Calculated properties

InAl$_{2}$GaSe$_{6}$ (Cm), two-dimensional crystal, 1-layer slab | HSE06@PBE (remark: doubtful) | electron affinity 5.1 eV
scheelite LaNbO$_{4}$(001) slab, 5.7 Å thick layer | PBE0@PBE | electron affinity 1.4 eV